Relaxed structures from a DFT study of Mg at the coincidence interface of Rh(111) with β-Si3N4(0001)

They can include metastable forms and reference structures, such as a clean host or a free molecule. Learned potentials proposed many of the starting structures, and made any amorphous part.

A slab (MgN96Rh124Si72), relaxed in r2SCAN with the first 67 atoms held:
293
Lattice="13.4368 0 0 -6.7184 11.6366 0 0 0 34" pbc="T T F"
N 11.208 1.063 15.329
N 2.041 1.396 15.323
N 6.912 1.42 15.329
N 4.489 4.951 15.323
N 0.187 5.293 15.323
N 8.804 5.268 15.328
N -2.246 8.872 15.328
N 6.876 9.137 15.328
N 2.033 9.157 15.329
Si 5.164 1.599 15.392
Si -1.199 2.487 15.392
Si 9.484 3.669 15.429
Si -1.53 5.523 15.445
Si 5.546 6.323 15.445
Si 2.751 7.554 15.392
Si 5.152 9.348 15.429
Si -1.201 10.26 15.429
Si -4.018 11.432 15.445
N -2.229 3.907 15.501
N 4.496 7.736 15.501
N -2.269 11.634 15.501
N 2.239 3.88 16.629
N 8.957 0.001 16.717
Si 1.521 2.249 16.732
N -0.155 2.424 16.71
N 4.697 2.535 16.71
Si 4.01 4.074 16.732
Si 1.185 5.317 16.732
N 2.175 6.682 16.71
N -4.48 7.759 16.713
Si 10.708 0.245 16.761
Si 7.87 1.396 16.761
N 9.006 2.753 16.848
Si 8.342 6.039 16.802
N 6.59 6.101 16.846
N -1.86 6.539 16.846
Si -2.683 8.087 16.802
Si 7.775 9.151 16.802
Si 1.574 9.999 16.761
N 4.597 10.22 16.848
N -0.169 10.304 16.848
N -4.733 10.638 16.846
Rh 6.217 4.757 18.527
Rh -0.51 6.887 18.527
Rh -5.709 11.633 18.527
Rh 10.272 2.327 18.563
Rh 8.904 4.658 18.646
Rh -1.767 9.263 18.646
Rh 3.595 9.336 18.563
Rh 6.298 9.356 18.646
Rh -0.433 11.614 18.563
Rh -0.466 2.344 18.696
Rh 4.921 2.306 18.696
Rh 2.261 6.99 18.696
Rh 3.647 0.03 18.823
Rh 8.957 0.001 18.842
Rh 11.728 0.05 18.779
Rh 7.529 2.376 18.779
Rh -1.799 4.586 18.823
Rh -3.114 6.835 18.813
Rh 4.869 7.025 18.823
Rh 7.474 7.038 18.813
Rh 0.896 9.214 18.779
Rh -4.362 9.404 18.813
Rh 2.267 2.317 18.878
Rh 0.871 4.637 18.878
Rh 3.578 4.686 18.878
N 4.478 -0.001 6.501
N -2.242 3.881 6.501
N 4.48 7.76 6.501
N 11.188 1.039 6.701
N 2.023 1.425 6.703
N 6.942 1.414 6.701
N 4.473 4.921 6.703
N 0.221 5.295 6.703
N 8.74 5.308 6.707
N -2.248 8.796 6.707
N 2.022 9.186 6.701
N 6.943 9.172 6.707
Si 5.361 1.446 6.943
Si 12.006 2.394 6.943
Si 2.786 7.801 6.943
Si 2.787 0.04 6.951
Si 9.503 3.922 6.95
Si -1.36 5.325 6.951
Si 5.29 6.274 6.951
Si 5.361 9.204 6.95
Si -1.43 10.15 6.95
N 8.957 0.001 8.095
Si 10.698 0.184 8.064
Si 7.929 1.417 8.064
Si 1.528 2.28 8.064
N 2.239 3.88 8.096
Si 3.98 4.064 8.064
Si 1.209 5.296 8.064
Si 8.245 6.16 8.071
N -4.48 7.759 8.104
Si -2.739 7.942 8.071
Si 7.929 9.175 8.071
Si 1.527 10.039 8.064
N 4.666 2.42 8.159
N -0.239 2.508 8.159
N 9.008 2.833 8.166
N -2.054 6.299 8.169
N 6.48 6.388 8.169
N 2.289 6.712 8.159
N 4.666 10.178 8.166
N -0.239 10.266 8.166
N -4.428 10.59 8.169
N 4.478 0.001 9.572
N 11.226 0.994 9.583
N 1.966 1.417 9.584
N 6.963 1.469 9.583
Si 5.214 1.614 9.627
Si -1.211 2.437 9.627
Si 9.432 3.711 9.636
N -2.241 3.88 9.572
N 4.508 4.875 9.584
N 0.243 5.348 9.584
N 8.683 5.297 9.59
Si -1.506 5.494 9.639
Si 5.509 6.316 9.639
Si 2.714 7.59 9.627
N 4.479 7.759 9.572
N -2.211 8.752 9.59
N 1.964 9.177 9.583
N 6.962 9.227 9.59
Si 5.214 9.372 9.636
Si -1.211 10.194 9.636
Si -4.005 11.467 9.639
N 8.957 0.001 11.035
Si 10.702 0.186 11.024
Si 7.925 1.42 11.024
Si 1.527 2.274 11.025
N 2.239 3.88 11.038
Si 3.985 4.066 11.025
Si 1.204 5.299 11.025
Si 8.246 6.154 11.033
N -4.48 7.759 11.044
Si -2.735 7.946 11.033
Si 7.923 9.177 11.033
Si 1.526 10.034 11.024
N -0.227 2.454 11.05
N 4.707 2.458 11.05
N 8.956 2.85 11.064
N -2.013 6.338 11.067
N 6.493 6.333 11.067
N 2.237 6.728 11.05
N -0.227 10.213 11.064
N 4.706 10.215 11.064
N -4.483 10.606 11.067
N 4.475 -0.001 12.518
N 11.214 1.024 12.472
N 1.995 1.408 12.472
N 6.943 1.444 12.472
Si 5.189 1.607 12.495
Si -1.205 2.462 12.495
Si 9.451 3.693 12.513
N -2.24 3.884 12.518
N 4.502 4.905 12.472
N 0.22 5.328 12.472
N 8.719 5.291 12.48
Si -1.53 5.494 12.521
Si 5.521 6.337 12.521
Si 2.732 7.572 12.495
N 4.481 7.757 12.518
N -2.224 8.787 12.48
N 1.996 9.172 12.472
N 6.939 9.199 12.48
Si 5.189 9.364 12.513
Si -1.205 10.22 12.513
Si -3.993 11.446 12.521
N 8.957 0.001 13.94
Si 10.706 0.185 13.911
Si 7.924 1.423 13.911
Si 1.523 2.269 13.908
N -0.227 2.453 13.924
N 4.707 2.458 13.924
N 2.239 3.88 13.927
Si 3.992 4.066 13.908
Si 1.202 5.305 13.908
Si 8.258 6.146 13.924
N 2.236 6.729 13.924
N -4.48 7.759 13.946
Si -2.734 7.96 13.924
Si 7.91 9.171 13.924
Si 1.524 10.032 13.911
N 8.962 2.843 13.956
N 6.509 6.32 13.964
N -2.009 6.358 13.964
N -0.225 10.221 13.956
N 4.697 10.213 13.956
N -4.502 10.6 13.964
Rh 6.285 1.526 20.849
Rh 11.618 1.545 20.848
Rh 2.25 8.555 20.849
Rh 0.889 1.524 20.92
Rh 4.949 3.884 20.919
Rh 10.286 3.851 20.949
Rh 0.877 6.218 20.92
Rh 8.921 6.185 20.913
Rh -3.103 8.508 20.911
Rh 4.915 8.556 20.945
Rh 7.618 8.57 20.911
Rh 3.633 1.544 20.977
Rh 8.952 1.555 20.957
Rh -0.477 3.833 20.978
Rh 2.239 3.873 21.04
Rh 7.599 3.889 20.961
Rh -1.781 6.181 20.966
Rh 3.56 6.248 20.978
Rh 6.245 6.203 20.967
Rh -0.453 8.51 20.962
Rh 0.889 10.849 20.956
Rh -4.467 10.878 20.968
Rh -1.765 10.854 20.95
Rh 3.592 10.857 20.96
Rh 6.29 10.862 20.964
Rh -0.437 0.774 23.132
Rh 2.243 0.772 23.14
Rh 4.939 0.775 23.14
Rh 7.616 0.775 23.127
Rh 10.303 0.767 23.126
Rh 6.262 3.105 23.132
Rh 8.947 3.104 23.141
Rh 11.642 3.084 23.142
Rh -0.452 5.422 23.137
Rh 4.925 5.429 23.137
Rh 7.596 5.434 23.149
Rh 10.288 5.416 23.126
Rh -1.791 7.735 23.149
Rh 0.891 7.742 23.133
Rh 3.573 7.763 23.14
Rh 6.268 7.77 23.125
Rh 8.957 7.753 23.089
Rh -3.121 10.073 23.128
Rh -0.449 10.068 23.143
Rh 2.234 10.079 23.127
Rh 4.938 10.086 23.144
Rh 0.891 3.101 23.177
Rh 3.582 3.093 23.177
Rh 2.244 5.428 23.176
Rh -5.807 10.091 23.152
Rh 11.644 -0.001 25.319
Rh -0.45 2.323 25.322
Rh 4.926 2.32 25.322
Rh 7.609 2.317 25.317
Rh 10.296 2.319 25.299
Rh -1.799 4.647 25.313
Rh 6.267 4.647 25.313
Rh 8.953 4.651 25.308
Rh -3.143 6.972 25.296
Rh -0.447 6.973 25.314
Rh 2.241 6.975 25.325
Rh 4.93 6.979 25.313
Rh 7.614 6.985 25.295
Rh -4.472 9.301 25.298
Rh -1.792 9.298 25.311
Rh 0.9 9.301 25.318
Rh 3.584 9.308 25.299
Rh 6.275 9.304 25.311
Rh -5.823 11.633 25.316
Rh -3.134 11.625 25.315
Rh -0.445 11.629 25.299
Rh 2.239 11.629 25.309
Rh 2.242 2.34 25.377
Rh 0.909 4.636 25.376
Rh 3.564 4.641 25.375
Rh 0.857 1.518 27.473
Rh 3.623 1.514 27.476
Rh 6.273 1.542 27.474
Rh 8.955 1.539 27.463
Rh 11.638 1.55 27.473
Rh -0.501 3.863 27.476
Rh 4.974 3.863 27.472
Rh 7.634 3.878 27.474
Rh 10.278 3.878 27.472
Rh -1.785 6.201 27.455
Rh 0.881 6.246 27.47
Rh 3.601 6.249 27.474
Rh 6.266 6.197 27.455
Rh 8.956 6.211 27.455
Rh -3.143 8.526 27.457
Rh -0.46 8.542 27.476
Rh 2.243 8.533 27.473
Rh 4.938 8.546 27.472
Rh 7.622 8.527 27.458
Rh -1.783 10.839 27.471
Rh 6.263 10.841 27.474
Rh -4.483 10.868 27.456
Rh 0.907 10.859 27.464
Rh 3.574 10.863 27.465
Mg 2.239 3.874 27.857

A slab (MgN96Rh124Si72), relaxed in r2SCAN with the first 67 atoms held:
293
Lattice="13.4368 0 0 -6.7184 11.6366 0 0 0 34" pbc="T T F"
N 11.208 1.063 15.329
N 2.041 1.396 15.323
N 6.912 1.42 15.329
N 4.489 4.951 15.323
N 0.187 5.293 15.323
N 8.804 5.268 15.328
N -2.246 8.872 15.328
N 6.876 9.137 15.328
N 2.033 9.157 15.329
Si 5.164 1.599 15.392
Si -1.199 2.487 15.392
Si 9.484 3.669 15.429
Si -1.53 5.523 15.445
Si 5.546 6.323 15.445
Si 2.751 7.554 15.392
Si 5.152 9.348 15.429
Si -1.201 10.26 15.429
Si -4.018 11.432 15.445
N -2.229 3.907 15.501
N 4.496 7.736 15.501
N -2.269 11.634 15.501
N 2.239 3.88 16.629
N 8.957 0.001 16.717
Si 1.521 2.249 16.732
N -0.155 2.424 16.71
N 4.697 2.535 16.71
Si 4.01 4.074 16.732
Si 1.185 5.317 16.732
N 2.175 6.682 16.71
N -4.48 7.759 16.713
Si 10.708 0.245 16.761
Si 7.87 1.396 16.761
N 9.006 2.753 16.848
Si 8.342 6.039 16.802
N 6.59 6.101 16.846
N -1.86 6.539 16.846
Si -2.683 8.087 16.802
Si 7.775 9.151 16.802
Si 1.574 9.999 16.761
N 4.597 10.22 16.848
N -0.169 10.304 16.848
N -4.733 10.638 16.846
Rh 6.217 4.757 18.527
Rh -0.51 6.887 18.527
Rh -5.709 11.633 18.527
Rh 10.272 2.327 18.563
Rh 8.904 4.658 18.646
Rh -1.767 9.263 18.646
Rh 3.595 9.336 18.563
Rh 6.298 9.356 18.646
Rh -0.433 11.614 18.563
Rh -0.466 2.344 18.696
Rh 4.921 2.306 18.696
Rh 2.261 6.99 18.696
Rh 3.647 0.03 18.823
Rh 8.957 0.001 18.842
Rh 11.728 0.05 18.779
Rh 7.529 2.376 18.779
Rh -1.799 4.586 18.823
Rh -3.114 6.835 18.813
Rh 4.869 7.025 18.823
Rh 7.474 7.038 18.813
Rh 0.896 9.214 18.779
Rh -4.362 9.404 18.813
Rh 2.267 2.317 18.878
Rh 0.871 4.637 18.878
Rh 3.578 4.686 18.878
N 4.478 -0.001 6.497
N 11.195 3.881 6.497
N 4.479 7.76 6.497
N 11.188 1.04 6.697
N 2.023 1.425 6.699
N 6.942 1.415 6.697
N 4.473 4.921 6.699
N 0.22 5.294 6.699
N 8.74 5.308 6.704
N -2.248 8.797 6.704
N 2.022 9.186 6.697
N 6.942 9.172 6.704
Si 2.786 0.04 6.947
Si 5.36 1.446 6.939
Si 12.006 2.394 6.939
Si 9.503 3.922 6.946
Si -1.361 5.325 6.947
Si 5.29 6.275 6.947
Si 2.786 7.801 6.939
Si 5.361 9.204 6.946
Si -1.43 10.151 6.946
N 8.957 0.001 8.089
Si 10.697 0.184 8.06
Si 7.928 1.417 8.06
Si 1.527 2.28 8.06
N 2.239 3.88 8.091
Si 3.98 4.064 8.06
Si 1.209 5.296 8.06
Si 8.245 6.16 8.067
N -4.48 7.759 8.097
Si -2.74 7.942 8.067
Si 7.928 9.175 8.067
Si 1.527 10.039 8.06
N 4.665 2.42 8.155
N -0.239 2.508 8.155
N 9.008 2.833 8.162
N -2.054 6.299 8.165
N 6.48 6.388 8.165
N 2.289 6.712 8.155
N 4.666 10.178 8.162
N -0.239 10.266 8.162
N -4.429 10.59 8.165
N 4.478 0.001 9.568
N 11.225 0.994 9.579
N 1.965 1.418 9.581
N 6.963 1.469 9.579
Si 5.214 1.614 9.623
Si -1.211 2.436 9.623
Si 9.432 3.711 9.633
N -2.241 3.88 9.568
N 4.508 4.875 9.58
N 0.243 5.348 9.58
N 8.683 5.298 9.586
Si -1.506 5.494 9.636
Si 5.508 6.316 9.635
Si 2.713 7.59 9.623
N 4.478 7.759 9.568
N -2.211 8.752 9.586
N 1.964 9.177 9.579
N 6.962 9.227 9.586
Si 5.214 9.372 9.633
Si -1.211 10.194 9.633
Si -4.005 11.467 9.636
N 8.957 0.001 11.03
Si 10.702 0.185 11.021
Si 7.925 1.42 11.021
Si 1.527 2.274 11.022
N -0.227 2.454 11.047
N 4.707 2.458 11.047
N 2.239 3.88 11.033
Si 3.985 4.066 11.022
Si 1.204 5.3 11.022
Si 8.246 6.154 11.029
N 2.236 6.729 11.047
N -4.48 7.759 11.04
Si -2.735 7.946 11.029
Si 7.923 9.177 11.029
Si 1.526 10.034 11.021
N 8.956 2.85 11.06
N -2.012 6.338 11.064
N 6.493 6.332 11.064
N -0.228 10.212 11.06
N 4.706 10.215 11.06
N -4.483 10.606 11.064
N 4.475 -0.001 12.514
N 11.213 1.024 12.469
N 1.994 1.408 12.47
N 6.943 1.444 12.469
Si 5.189 1.607 12.492
Si -1.205 2.461 12.492
Si 9.451 3.693 12.51
N -2.24 3.884 12.514
N 4.501 4.904 12.47
N 0.221 5.327 12.47
N 8.719 5.291 12.477
Si -1.53 5.494 12.518
Si 5.521 6.337 12.518
Si 2.732 7.572 12.492
N 4.481 7.757 12.514
N -2.224 8.787 12.477
N 1.996 9.172 12.469
N 6.939 9.199 12.477
Si 5.189 9.364 12.51
Si -1.205 10.22 12.51
Si -3.993 11.446 12.518
N 8.957 0.001 13.938
Si 10.706 0.185 13.909
Si 7.924 1.424 13.909
Si 1.523 2.269 13.906
N -0.227 2.453 13.923
N 4.708 2.458 13.923
N 2.239 3.88 13.925
Si 3.992 4.066 13.906
Si 1.202 5.306 13.906
Si 8.258 6.146 13.922
N 2.235 6.73 13.923
N -4.48 7.759 13.945
Si -2.733 7.96 13.922
Si 7.909 9.171 13.922
Si 1.523 10.031 13.909
N 8.962 2.844 13.954
N 6.508 6.319 13.962
N -2.008 6.358 13.962
N -0.225 10.221 13.955
N 4.698 10.213 13.955
N -4.502 10.6 13.962
Rh 6.292 1.527 20.844
Rh 11.614 1.546 20.846
Rh 0.875 1.53 20.913
Rh 4.946 3.882 20.924
Rh 0.878 6.216 20.923
Rh 8.92 6.182 20.912
Rh -3.102 8.494 20.903
Rh 2.25 8.555 20.85
Rh 4.916 8.553 20.95
Rh 7.618 8.571 20.913
Rh 3.63 1.537 20.981
Rh 8.954 1.556 20.957
Rh -0.482 3.838 20.977
Rh 2.239 3.87 21.035
Rh 7.598 3.89 20.962
Rh 10.285 3.852 20.954
Rh -1.784 6.181 20.961
Rh 3.565 6.249 20.98
Rh 6.249 6.203 20.964
Rh -0.452 8.508 20.967
Rh 0.889 10.847 20.961
Rh -4.468 10.876 20.965
Rh -1.768 10.855 20.955
Rh 3.593 10.856 20.961
Rh 6.291 10.86 20.969
Rh -0.442 0.77 23.136
Rh 2.23 0.779 23.134
Rh 4.953 0.774 23.133
Rh 7.619 0.773 23.133
Rh 10.303 0.767 23.124
Rh 6.266 3.104 23.138
Rh 8.944 3.102 23.143
Rh 11.639 3.081 23.142
Rh -0.45 5.418 23.145
Rh 7.596 5.433 23.148
Rh 10.289 5.418 23.13
Rh 0.888 7.747 23.135
Rh 3.573 7.765 23.141
Rh 6.27 7.769 23.129
Rh 8.956 7.752 23.096
Rh -3.123 10.062 23.116
Rh 2.231 10.078 23.131
Rh 4.941 10.084 23.147
Rh 0.888 3.098 23.171
Rh 3.585 3.074 23.18
Rh 2.246 5.429 23.167
Rh 4.92 5.424 23.15
Rh -1.789 7.734 23.156
Rh -5.794 10.097 23.165
Rh -0.461 10.072 23.157
Rh 0.88 0 25.334
Rh -0.463 2.318 25.309
Rh 4.944 2.322 25.327
Rh 7.615 2.316 25.319
Rh 10.294 2.322 25.303
Rh -1.804 4.641 25.32
Rh 3.58 4.648 25.34
Rh 8.958 4.645 25.316
Rh 0.883 4.663 25.339
Rh 6.278 4.66 25.324
Rh -3.145 6.968 25.294
Rh -0.434 6.959 25.325
Rh 2.244 6.986 25.313
Rh 4.922 6.983 25.327
Rh 7.603 6.968 25.299
Rh -4.477 9.288 25.314
Rh -1.782 9.289 25.334
Rh 0.902 9.303 25.329
Rh 3.585 9.305 25.308
Rh 6.272 9.305 25.324
Mg -3.131 11.627 25.335
Rh -0.427 11.629 25.317
Rh 2.261 11.628 25.314
Rh 4.903 11.634 25.324
Rh 2.233 2.328 25.353
Rh 0.903 1.543 27.473
Rh 3.587 1.547 27.491
Rh 6.263 1.539 27.47
Rh 8.954 1.546 27.47
Rh 11.64 1.551 27.471
Rh -0.457 3.872 27.48
Rh 2.233 3.88 27.494
Rh 4.931 3.878 27.476
Rh 7.614 3.876 27.477
Rh 10.299 3.876 27.477
Rh -1.792 6.202 27.459
Rh 0.901 6.205 27.484
Rh 3.584 6.204 27.484
Rh 6.267 6.203 27.471
Rh 8.956 6.203 27.46
Rh -3.138 8.538 27.456
Rh -0.447 8.521 27.481
Rh 2.241 8.531 27.476
Rh 4.929 8.531 27.48
Rh 7.616 8.519 27.465
Rh -4.492 10.853 27.474
Rh -1.786 10.852 27.484
Rh 0.908 10.859 27.472
Rh 3.582 10.857 27.483
Rh 6.262 10.861 27.478

A slab (MgN96Rh125Si72), relaxed in r2SCAN with the first 67 atoms held:
294
Lattice="13.4368 0 0 -6.7184 11.6366 0 0 0 34" pbc="T T F"
N 11.208 1.063 15.329
N 2.041 1.396 15.323
N 6.912 1.42 15.329
N 4.489 4.951 15.323
N 0.187 5.293 15.323
N 8.804 5.268 15.328
N -2.246 8.872 15.328
N 6.876 9.137 15.328
N 2.033 9.157 15.329
Si 5.164 1.599 15.392
Si -1.199 2.487 15.392
Si 9.484 3.669 15.429
Si -1.53 5.523 15.445
Si 5.546 6.323 15.445
Si 2.751 7.554 15.392
Si 5.152 9.348 15.429
Si -1.201 10.26 15.429
Si -4.018 11.432 15.445
N -2.229 3.907 15.501
N 4.496 7.736 15.501
N -2.269 11.634 15.501
N 2.239 3.88 16.629
N 8.957 0.001 16.717
Si 1.521 2.249 16.732
N -0.155 2.424 16.71
N 4.697 2.535 16.71
Si 4.01 4.074 16.732
Si 1.185 5.317 16.732
N 2.175 6.682 16.71
N -4.48 7.759 16.713
Si 10.708 0.245 16.761
Si 7.87 1.396 16.761
N 9.006 2.753 16.848
Si 8.342 6.039 16.802
N 6.59 6.101 16.846
N -1.86 6.539 16.846
Si -2.683 8.087 16.802
Si 7.775 9.151 16.802
Si 1.574 9.999 16.761
N 4.597 10.22 16.848
N -0.169 10.304 16.848
N -4.733 10.638 16.846
Rh 6.217 4.757 18.527
Rh -0.51 6.887 18.527
Rh -5.709 11.633 18.527
Rh 10.272 2.327 18.563
Rh 8.904 4.658 18.646
Rh -1.767 9.263 18.646
Rh 3.595 9.336 18.563
Rh 6.298 9.356 18.646
Rh -0.433 11.614 18.563
Rh -0.466 2.344 18.696
Rh 4.921 2.306 18.696
Rh 2.261 6.99 18.696
Rh 3.647 0.03 18.823
Rh 8.957 0.001 18.842
Rh 11.728 0.05 18.779
Rh 7.529 2.376 18.779
Rh -1.799 4.586 18.823
Rh -3.114 6.835 18.813
Rh 4.869 7.025 18.823
Rh 7.474 7.038 18.813
Rh 0.896 9.214 18.779
Rh -4.362 9.404 18.813
Rh 2.267 2.317 18.878
Rh 0.871 4.637 18.878
Rh 3.578 4.686 18.878
N 4.515 0.028 6.512
N 11.16 3.902 6.522
N 4.51 7.729 6.53
Mg 13.417 0.03 6.606
N 6.982 1.45 6.682
Si -1.208 2.46 6.692
N 4.538 4.874 6.699
N 0.197 5.292 6.709
N 8.683 5.299 6.704
N -2.27 8.845 6.709
N 2.043 9.158 6.709
Si 5.216 9.389 6.703
N 11.521 0.934 6.765
N 1.79 1.185 6.76
N 6.907 9.579 6.763
Si 5.409 1.474 6.945
Si 2.826 7.779 6.95
Si 9.502 3.948 6.969
Si -1.388 5.325 6.951
Si 5.29 6.264 6.971
Si -1.389 10.158 6.953
Si -3.846 11.631 7.041
N 2.255 3.849 8.042
N 8.985 0.022 8.05
Si 10.732 0.188 8.08
Si 7.954 1.431 8.061
Si 1.507 2.275 8.098
Si 3.997 4.06 8.058
Si 1.204 5.281 8.052
Si 8.232 6.159 8.07
N 8.929 7.774 8.055
Si -2.756 7.958 8.064
Si 7.905 9.191 8.089
Si 1.57 10.04 8.057
N 4.64 2.388 8.151
N -0.216 2.534 8.179
N 9.037 2.829 8.168
N -2.064 6.323 8.165
N 6.481 6.428 8.179
N 2.3 6.686 8.157
N 4.637 10.177 8.187
N -0.209 10.274 8.166
N -4.37 10.551 8.232
N 11.225 1.017 9.585
N 1.984 1.404 9.592
N 6.971 1.475 9.571
Si 5.223 1.607 9.633
Si -1.207 2.457 9.6
Si 9.449 3.716 9.639
N -2.234 3.902 9.577
N 4.518 4.867 9.577
N 0.249 5.348 9.577
N 8.685 5.3 9.585
Si -1.502 5.507 9.634
Si 5.505 6.329 9.645
Si 2.71 7.58 9.626
N 4.465 7.751 9.586
N -2.212 8.755 9.584
N 1.97 9.176 9.581
N 6.952 9.223 9.591
Si 5.191 9.367 9.609
Si -1.194 10.184 9.636
N -2.223 11.63 9.58
Si -3.98 11.455 9.689
N 8.961 0.003 11.02
Si 10.712 0.187 11.02
Si 7.933 1.423 11.021
Si 1.521 2.275 11.032
N -0.228 2.454 11.045
N 4.71 2.455 11.046
N 2.241 3.878 11.021
Si 3.988 4.066 11.022
Si 1.203 5.299 11.023
Si 8.246 6.152 11.031
N -4.479 7.758 11.03
Si -2.732 7.947 11.032
Si 7.915 9.169 11.036
Si 1.535 10.034 11.023
N 8.959 2.854 11.061
N -2.004 6.347 11.066
N 6.494 6.334 11.069
N 2.231 6.727 11.052
N -0.221 10.208 11.064
N 4.709 10.214 11.058
N -4.484 10.598 11.092
N 4.476 -0.001 12.516
N 11.214 1.024 12.471
N 1.995 1.409 12.475
N 6.946 1.444 12.466
Si 5.193 1.607 12.496
Si -1.203 2.461 12.489
Si 9.454 3.694 12.513
N -2.239 3.885 12.516
N 4.502 4.903 12.469
N 0.221 5.324 12.47
N 8.721 5.292 12.478
Si -1.528 5.494 12.519
Si 5.521 6.339 12.522
Si 2.732 7.571 12.495
N 4.481 7.756 12.519
N -2.225 8.789 12.478
N 1.999 9.173 12.471
N 6.937 9.194 12.481
Si 5.185 9.366 12.507
Si -1.204 10.219 12.514
Si -3.993 11.446 12.537
N 8.958 0.002 13.936
Si 10.708 0.185 13.91
Si 7.925 1.424 13.911
Si 1.521 2.271 13.911
N -0.227 2.453 13.923
N 4.709 2.459 13.922
N 2.239 3.88 13.921
Si 3.992 4.067 13.908
Si 1.201 5.305 13.908
Si 8.259 6.145 13.924
N 2.235 6.729 13.923
N -4.479 7.759 13.942
Si -2.732 7.96 13.924
Si 7.908 9.168 13.925
Si 1.526 10.032 13.911
N 8.961 2.844 13.954
N 6.509 6.318 13.963
N -2.007 6.359 13.962
N -0.224 10.221 13.955
N 4.698 10.212 13.955
N -4.503 10.597 13.97
Rh 11.618 1.544 20.849
Rh 2.249 8.556 20.85
Rh 0.89 1.524 20.922
Rh 6.286 1.527 20.85
Rh 4.947 3.885 20.922
Rh 0.877 6.217 20.921
Rh 8.921 6.185 20.914
Rh -3.104 8.508 20.913
Rh 4.916 8.554 20.949
Rh 7.617 8.569 20.913
Rh 3.631 1.54 20.979
Rh 8.952 1.556 20.958
Rh -0.479 3.837 20.98
Rh 2.238 3.872 21.032
Rh 7.598 3.89 20.963
Rh 10.286 3.852 20.952
Rh -1.786 6.184 20.962
Rh 3.565 6.249 20.979
Rh 6.25 6.205 20.964
Rh -0.454 8.508 20.964
Rh 0.889 10.849 20.958
Rh -4.467 10.873 20.963
Rh -1.767 10.855 20.953
Rh 3.593 10.857 20.961
Rh 6.292 10.863 20.966
Rh -0.441 0.772 23.133
Rh 2.244 0.773 23.149
Rh 4.942 0.772 23.14
Rh 7.616 0.775 23.129
Rh 10.303 0.767 23.128
Rh 6.266 3.104 23.133
Rh 8.947 3.105 23.144
Rh 11.637 3.083 23.143
Rh -0.449 5.42 23.149
Rh 4.921 5.428 23.148
Rh 10.289 5.416 23.131
Rh 0.89 7.746 23.134
Rh 3.574 7.767 23.14
Rh 6.268 7.768 23.129
Rh 8.957 7.752 23.093
Rh -3.122 10.074 23.131
Rh -0.45 10.068 23.144
Rh 2.234 10.079 23.129
Rh 4.938 10.086 23.145
Rh 0.886 3.099 23.166
Rh 3.585 3.09 23.167
Rh 2.244 5.434 23.165
Rh 7.595 5.434 23.152
Rh -1.791 7.733 23.152
Rh -5.806 10.091 23.155
Rh -0.458 2.318 25.312
Rh 2.241 2.321 25.338
Rh 4.934 2.316 25.312
Rh 7.611 2.316 25.323
Rh 10.294 2.318 25.304
Rh -1.798 4.644 25.324
Rh 0.894 4.646 25.338
Rh 3.58 4.65 25.336
Rh 6.268 4.643 25.323
Rh 8.953 4.648 25.319
Rh -3.144 6.972 25.298
Rh -0.443 6.977 25.323
Rh 2.241 6.987 25.311
Rh 4.925 6.983 25.323
Rh 7.614 6.986 25.297
Rh -4.472 9.298 25.3
Rh -1.789 9.3 25.32
Rh 0.9 9.304 25.324
Rh 3.584 9.31 25.304
Rh 6.272 9.305 25.32
Rh -5.828 11.635 25.324
Rh -3.129 11.627 25.324
Rh -0.444 11.628 25.304
Rh 2.239 11.63 25.312
Rh 4.924 11.635 25.324
Rh 0.895 1.548 27.476
Rh 3.587 1.544 27.479
Rh 6.271 1.544 27.471
Rh 8.954 1.545 27.47
Rh 11.64 1.551 27.471
Rh -0.455 3.874 27.481
Rh 2.239 3.876 27.492
Rh 4.926 3.875 27.475
Rh 7.612 3.878 27.477
Rh 10.298 3.877 27.475
Rh -1.791 6.205 27.46
Rh 0.896 6.205 27.474
Rh 3.584 6.209 27.479
Rh 6.272 6.202 27.46
Rh 8.956 6.206 27.46
Rh -3.139 8.528 27.462
Rh -0.449 8.528 27.479
Rh 2.243 8.533 27.471
Rh 4.927 8.532 27.475
Rh 7.617 8.529 27.463
Rh -4.483 10.858 27.462
Rh -1.791 10.856 27.476
Rh 0.899 10.858 27.471
Rh 3.581 10.862 27.472
Rh 6.271 10.859 27.478
